NiCl adsorbed on Ni/Si-terminated NiSi(111) precovered with 7.8 Ni per nm², 1.16 nm² cell
functional: rev-vdW-DF2
minimum adsorbate–surface Ni–Si distance: 2.23 Å
shortest bond from adsorbate Ni to surface Ni: 2.50 Å
minimum adsorbate–surface Cl–Ni distance: 2.33 Å
Ni–Cl bond distance in the adsorbate: 2.25 Å

Ni(CH₂CHCH₂)₂ adsorbed on the Si-terminated NiSi₂(111) surface pre-covered by 7.8 H nm⁻², 1.15 nm² cell
functional: rev-vdW-DF2
remark: the layer rearranges into a higher form than its reference, and a lower one may exist
minimum adsorbate–surface Ni–Si distance: 2.29 Å
shortest bond from adsorbate Ni to surface Ni: 2.61 Å
minimum adsorbate–surface C–Si distance: 1.93 Å
longest Ni-C bond length in the adsorbate: 2.21 Å
max. C-C bond length (adsorbate): 1.50 Å